ωB97M(2)//PBE0-D3(BJ) gives the gas-phase reaction Pt(CH3)2(cod) → Pt(cyclo[CH2CH2CHCHCH2CHCHCH])(CH3) + CH4 (cod: 1,5-cyclooctadiene) (remark: not checked against measurements) a ΔH_298K of reaction of 111.9 kJ mol⁻¹.